{"formula": "rhombohedral BaTiO3", "sg": "R3m", "case": "H on O's site", "xc": "r²SCAN", "shortest H–Ti separation, defect charge +1 [Å]": 2.14, "Δr(H) from the lattice site, q = +1 [Å]": 0.03}
{"formula": "Pca2₁ Hf₀.₅Zr₀.₅O₂ with 3.12% Ba on cation sites, compensated by vacancies on 1.56% of O sites", "case": "coherently strained (001) film, 0% biaxial, disorder represented by one Zr₁₆Hf₁₅BaO₆₃ quasirandom cell, single ferroelectric domain, 1-axis long, 3-axis parallel to the fluorite-referenced polarization", "xc": "GGA-PBEsol", "remark": "not checked against measurements", "stiffness tensor element c44 [GPa]": 83, "stiffness tensor element c55 [GPa]": 81, "stiffness tensor element c66 [GPa]": 113}
{"formula": "gas-phase reaction Al(iPr-amd)Cl2 → Al(CH3)Cl2 + CH3CH(CH3)NCNCH(CH3)CH3", "case": "iPr-amd: N,N'-diisopropylacetamidinate", "xc": "PBE0-D3(BJ)", "remark": "the same calculation in ωB97M-V missed its lab check on main-group barriers; the saddle lies below the separated products; a bond opens before this saddle, over an unknown barrier", "activation enthalpy at 298 K (one step) [kJ mol⁻¹]": 248.1, "single-step activation entropy at 298 K and 1 bar [J/(mol K)]": 6}
{"formula": "monoclinic (P21/c) HfO2 with Zr on 75% of the cation sites, with the dopants filling adjacent cation planes in turn, normal to the polar phase's b axis", "case": "stress-free, Zr24Hf8O64 cell", "xc": "r²SCAN+rVV10", "average Bader charge per Zr atom [e]": 2.68, "average Bader charge per Hf atom [e]": 2.72, "average Bader charge per O atom [e]": -1.35}
{"formula": "planar-constrained hexagonal h-AlN with 25% of the cations replaced by Yb", "case": "0 GPa, Al₃₆Yb₁₂N₄₈ quasirandom supercell, single configuration", "xc": "GGA-PBEsol", "remark": "not checked against measurements", "unit-cell parameter a [Å]": 3.449, "c-axis lattice parameter [Å]": 4.393}
{"formula": "Sc(acac)3 adsorbed on Al/Sc-terminated Al3Sc(111)", "case": "acac: acetylacetonate", "xc": "rev-vdW-DF2", "ΔZPE_ads [eV]": -0.06, "q_Bader(ads) [e]": -3.21, "adsorption-induced work function change at a coverage of one adsorbate per 2.03 nm² [eV]": -1.20, "highest adsorbate normal-mode frequency (harmonic approximation) [cm-1]": 3117}
{"formula": "reaction Mo(acac)* + O* → Mo(CH3C(O)CC(CH3)O)* + OH* on Mo(110)", "case": "acac: acetylacetonate", "xc": "harmonic transition-state theory on r²SCAN+rVV10//rev-vdW-DF2", "remark": "the same calculation in rev-vdW-DF2 missed its lab check on barriers; the barrier may be far too high, as the path may not begin at the reactant's lowest pose", "base-10 logarithm of the per-site forward rate constant in s⁻¹ at 200 °C and unit coverages": -4.5, "base-10 logarithm of the per-site forward rate constant in s⁻¹ at 300 °C and unit coverages": -1.4, "base-10 logarithm of the per-site forward rate constant in s⁻¹ at 400 °C and unit coverages": 0.7, "log10 of the reverse rate constant in s⁻¹ at 300 °C, per site at unit coverages": 4.8}
{"formula": "the aqueous conversion of [RuF(OH)4(H2O)]⁻ (octahedral, triplet) to [RuF(OH)4]⁻ (trigonal bipyramidal, singlet)", "case": "balanced by liquid water", "xc": "r²SCAN-D4/SMD//B3LYP-D4 with no outer waters", "remark": "not checked against measurements", "standard Gibbs energy difference (products − reactants) at 25 °C [kJ mol⁻¹]": 33.9}
{"formula": "dicobalt hexacarbonyl tert-butylacetylene adsorbed on Si(111), with one H on each top Si atom", "case": "non-dissociative adsorption, θ = 0.87 nm⁻²", "xc": "ωB97M-V//r²SCAN+rVV10", "remark": "not checked against measurements", "adsorption energy E_ads (negative = exothermic) [eV]": -0.81}
{"formula": "gas-phase dipolar dissociation e⁻ + Mo(O₂CH) → Mo⁺ + O₂CH⁻ + e⁻", "xc": "CCSD(T)//ωB97X-D3(BJ)", "remark": "not checked against measurements", "thermochemical threshold at 0 K [eV]": 7.32}
{"formula": "B3 AlSb", "case": "boron on the antimony site", "xc": "DD-RSH-CAM", "remark": "a further charge may be stable", "maximum stable charge state, q_max [e]": 0.00, "minimum stable charge state [e]": -2}
{"formula": "amorphous GeS2", "case": "reaction S-S + HF → S-F + H-S of one molecule with one S-S bond, at one 2.06 Å bond picked for a low transition state, with the attacked S bonded to 2 S, and the leaving S to 1 S and 1 Ge at an angle of 96° to the bond, with the molecule beside it, before it reacts", "xc": "r²SCAN+rVV10", "remark": "a learned potential made the glass", "S(attacked)–S(leaving) distance [Å]": 2.07, "S(attacked)–F(molecule) distance [Å]": 3.31, "interatomic distance between the reacting molecule's F and the migrating H [Å]": 0.94, "interatomic distance between the departing S and the migrating H [Å]": 2.41}
{"formula": "W(CO)₆ on a (2×2)-O overlayer at hcp hollows on Ru(0001), θ_O = 1/4 ML", "case": "non-dissociative adsorption, θ = 0.99 nm⁻²", "xc": "rev-vdW-DF2", "remark": "not checked against measurements; at best metastable, as a reacted form is lower in r2SCAN+rVV10", "adsorption energy E_ads (negative = exothermic) [eV]": -2.49}
{"formula": "single Re atom on freestanding pristine monolayer WS₂ in the 1H phase", "xc": "RPBE on r²SCAN+rVV10 geometries", "remark": "the same calculation in r2SCAN+rVV10 missed its lab check; a second code binds it more weakly; a lower state that displaces an atom of the sheet isn't counted", "binding energy at the global-minimum site with respect to the free atom, positive if bound [eV]": 0.54}
{"formula": "the reaction RhCl(CO)2* + Al* → Rh(CO)2* + AlCl* on Rh(111)", "xc": "harmonic transition-state theory on rev-vdW-DF2", "remark": "this method missed its lab check on barriers; the saddle is only one stage's, and another may be higher; DFT didn't follow the whole path", "base-10 logarithm of the per-site forward rate constant in s⁻¹ at 200 °C and unit coverages": 10.4, "base-10 logarithm of the per-site forward rate constant in s⁻¹ at 300 °C and unit coverages": 10.8, "base-10 logarithm of the per-site forward rate constant in s⁻¹ at 400 °C and unit coverages": 11.1, "log10 of the reverse rate constant in s⁻¹ at 300 °C, per site at unit coverages": 4.0}
{"formula": "InGaZnO₄:Ti (R3m, 11.1% substitution on the Ga site, [Ti] = 1.4×10²¹ cm⁻³)", "case": "Ga and Zn on separate crystal planes, periodically arranged neutral dopants, cell fixed to the undoped r2SCAN one, spin-orbit interaction omitted", "xc": "r²SCAN", "remark": "not checked against measurements", "host-core-aligned shift of the valence band maximum (VBM) with doping [eV]": -0.073, "unfolded spectral weight of the valence band maximum [%]": 97, "atom-projected weight of Ti at the valence band edge EV [%]": 0.4, "host-core-aligned shift of the conduction band minimum (CBM) with doping [eV]": 0.073, "unfolded weight at the conduction band edge Ec [%]": 97, "Ti contribution to the conduction band minimum [%]": 0.7}